Crystal	Case	Theory	Remark	Initial-state O 1s binding-energy shift (relative to its element's mean in the defect-free film) [eV]	Initial-state O 1s binding-energy shift (relative to the same atom without the defect) [eV]
low-density amorphous InGaZnO4 (4.75 g/cm³)	O atom (bonded to 1 In and 3 Zn; 3.11 Å from the defect) at an O vacancy holding two H (charge +2; as one H on metal and a hydroxyl; the missing O was bonded to 1 Ga and 2 Zn; nearest metals Ga at 1.8 Å, Zn at 2.5 Å, Zn at 2.8 Å, In at 3.1 Å and Ga at 3.7 Å)	r2SCAN	not checked against measurements; a learned potential made the glass; without the cell's charged background, about 0.2 eV higher per unit of positive charge; with the core hole its sign may differ	0.67	0.64
Ga-Zn-O in the amorphous phase (Ga:Zn at. ratio 1:2)	O atom (bonded to 1 Ga and 3 Zn; 2.72 Å from the defect) at an O vacancy (charge 0; the missing O was bonded to 1 Ga and 3 Zn; nearest metals Zn at 1.5 Å, Ga at 1.7 Å, Zn at 2.0 Å, Zn at 3.1 Å and Zn at 3.2 Å)	r2SCAN	not checked against measurements; a learned potential made the glass; with the core hole its sign may differ	0.24	0.07
amorphous multicomponent oxide with In, Ga and Zn cations in a mole ratio of 4:2:3	O atom (bonded to 2 In and 2 Zn; 3.18 Å from the defect) at interstitial H (charge +1; as a hydroxyl; nearest metals Zn at 2.3 Å, In at 2.6 Å, In at 2.6 Å, Zn at 2.6 Å and In at 3.0 Å)	r2SCAN	not checked against measurements; a learned potential made the glass; the structure isn't a minimum in HSE06; includes a lasting rearrangement of the glass; without the cell's charged background, about 0.2 eV higher per unit of positive charge; with the core hole its sign may differ	-0.73	-0.17
In-Zn-O in the amorphous phase (In:Zn at. ratio 1:1)	O atom (bonded to 2 In and 2 Zn; 2.80 Å from the defect) at interstitial H (charge -1; as H on metal; nearest metals In at 1.8 Å, In at 2.0 Å, In at 2.9 Å, In at 2.9 Å and In at 3.0 Å)	r2SCAN	not checked against measurements; a learned potential made the glass; usually not the lowest form at this charge; without the cell's charged background, about 0.2 eV higher per unit of positive charge; with the core hole its sign may differ	-0.14	-0.17
In-Zn-O in the amorphous phase (In:Zn at. ratio 2:1)	O atom (bonded to 1 In and 2 Zn; 3.51 Å from the defect) at an O vacancy (charge 0; the missing O was bonded to 2 In and 2 Zn; nearest metals In at 1.7 Å, Zn at 2.2 Å, In at 2.4 Å, Zn at 2.6 Å and Zn at 3.3 Å)	r2SCAN	not checked against measurements; a learned potential made the glass; with the core hole its sign may differ	-0.09	0.12
am-In2O3	O atom (bonded to 3 In; 3.33 Å from the defect) at an O vacancy (charge +2; the missing O was bonded to 4 In; nearest metals In at 2.5 Å, In at 2.6 Å, In at 2.6 Å, In at 2.8 Å and In at 3.3 Å)	r2SCAN	not checked against measurements; a learned potential made the glass; without the cell's charged background, about 0.2 eV higher per unit of positive charge; with the core hole its sign may differ	0.17	0.26
amorphous multicomponent oxide with In, Ga and Zn cations in a mole ratio of 1:1:4	O atom (bonded to 2 In and 2 Zn; 3.98 Å from the defect) at interstitial H (charge -1; as H on metal; nearest metals Ga at 1.6 Å, Zn at 2.6 Å, Zn at 2.9 Å, Zn at 3.0 Å and Zn at 3.0 Å)	r2SCAN	not checked against measurements; a learned potential made the glass; usually not the lowest form at this charge; without the cell's charged background, about 0.2 eV higher per unit of positive charge; with the core hole its sign may differ	-0.39	-0.17
amorphous multicomponent oxide with In, Ga and Zn cations in a mole ratio of 3:1:1	O atom (bonded to 1 In, 1 Ga and 1 Zn; 2.97 Å from the defect) at an O vacancy holding one H (charge +1; as H on metal; the missing O was bonded to 2 In and 2 Zn; nearest metals Zn at 1.8 Å, In at 2.2 Å, Zn at 2.6 Å, In at 3.1 Å and Ga at 3.1 Å)	r2SCAN	not checked against measurements; a learned potential made the glass; without the cell's charged background, about 0.2 eV higher per unit of positive charge; with the core hole its sign may differ	-0.24	-0.04
amorphous In-Ga-Zn oxide (In:Ga:Zn = 3:1:2)	O atom (bonded to 3 In; to 3 In and 1 Zn without the defect; 3.56 Å from the defect) at interstitial H (charge +1; as a hydroxyl; nearest metals Zn at 2.2 Å, Ga at 2.5 Å, In at 2.6 Å, In at 2.9 Å and In at 2.9 Å)	r2SCAN	not checked against measurements; a learned potential made the glass; without the cell's charged background, about 0.2 eV higher per unit of positive charge; with the core hole its sign may differ	-0.22	-0.07
amorphous multicomponent oxide with In, Ga and Zn cations in a mole ratio of 3:2:1	O atom (bonded to 2 In and 2 Ga; 3.46 Å from the defect) at interstitial H (charge +1; as a hydroxyl; nearest metals In at 2.5 Å, In at 2.7 Å, In at 2.7 Å, In at 2.9 Å and Ga at 2.9 Å)	r2SCAN	not checked against measurements; a learned potential made the glass; without the cell's charged background, about 0.2 eV higher per unit of positive charge; with the core hole its sign may differ	0.77	0.05
amorphous multicomponent oxide with In, Ga and Zn cations in a mole ratio of 1:3:2	O atom (bonded to 1 In and 2 Ga; 3.90 Å from the defect) at interstitial H (charge -1; as a hydroxyl; nearest metals Ga at 2.4 Å, Zn at 2.5 Å, Zn at 2.5 Å, Zn at 2.7 Å and Ga at 2.7 Å)	r2SCAN	not checked against measurements; a learned potential made the glass; metals trap two of the electrons, and in HSE06 such forms are almost never as stable as charge +1; includes a lasting rearrangement of the glass; without the cell's charged background, about 0.2 eV higher per unit of positive charge; with the core hole its sign may differ	-0.07	0.12
amorphous In-Ga oxide (In:Ga = 3:1)	O atom (bonded to 2 In and 2 Ga; 3.33 Å from the defect) at an O vacancy (charge 0; the missing O was bonded to 3 In and 1 Ga; nearest metals Ga at 1.5 Å, In at 1.8 Å, In at 2.4 Å, In at 3.3 Å and Ga at 3.3 Å)	r2SCAN	not checked against measurements; a learned potential made the glass; with the core hole its sign may differ	0.46	-0.26
In-Zn-O in the amorphous phase (In:Zn at. ratio 1:5)	O atom (bonded to 1 In and 3 Zn; 3.50 Å from the defect) at an O vacancy holding one H (charge -1; as H on metal; the missing O was bonded to 3 In; nearest metals In at 2.1 Å, In at 2.1 Å, In at 2.3 Å, In at 3.5 Å and Zn at 3.5 Å)	r2SCAN	not checked against measurements; a learned potential made the glass; it may ionize in a larger cell; metals trap two of the electrons, and in HSE06 such forms are almost never as stable as charge +1; without the cell's charged background, about 0.2 eV higher per unit of positive charge; with the core hole its sign may differ	0.29	-0.02
amorphous multicomponent oxide with In, Ga and Zn cations in a mole ratio of 2:1:2	O atom (bonded to 1 In, 1 Ga and 1 Zn; 1.82 Å from the defect) at an O vacancy holding two H (charge +2; as one H on metal and a hydroxyl; the missing O was bonded to 1 In, 1 Ga and 2 Zn; nearest metals Zn at 1.8 Å, Zn at 2.0 Å, Ga at 2.2 Å, In at 2.9 Å and Zn at 3.3 Å)	r2SCAN	not checked against measurements; a learned potential made the glass; without the cell's charged background, about 0.2 eV higher per unit of positive charge; with the core hole its sign may differ	0.65	0.24
amorphous Ga-Zn oxide (Ga:Zn = 1:1)	O atom (bonded to 2 Ga and 1 Zn; to 2 Ga and 2 Zn without the defect; 3.58 Å from the defect) at interstitial H (charge -1; as a hydroxyl; nearest metals Ga at 2.4 Å, Zn at 2.4 Å, Zn at 2.7 Å, Zn at 3.1 Å and Zn at 3.2 Å)	r2SCAN	not checked against measurements; a learned potential made the glass; metals trap two of the electrons, and in HSE06 such forms are almost never as stable as charge +1; includes a lasting rearrangement of the glass; without the cell's charged background, about 0.2 eV higher per unit of positive charge; with the core hole its sign may differ	-0.37	0.05
amorphous multicomponent oxide with In, Ga and Zn cations in a mole ratio of 2:1:1	O atom (bonded to 1 In, 1 Ga and 2 Zn; 2.62 Å from the defect) at interstitial H (charge -1; as H on metal; nearest metals In at 1.8 Å, Ga at 2.4 Å, In at 2.6 Å, In at 3.2 Å and Zn at 3.4 Å)	r2SCAN	not checked against measurements; a learned potential made the glass; usually not the lowest form at this charge; includes a lasting rearrangement of the glass; without the cell's charged background, about 0.2 eV higher per unit of positive charge; with the core hole its sign may differ	0.20	0.13